Compound; Space group; System; Theory; Total magnetization of the cell [μB]; Largest single-site spin moment (m_max) [μB]
defect chalcopyrite HgGa2Se4; I-4; Ti substituting for Ga (site 1 of 2), 25% Ti; TPSS; 0.958; 0.724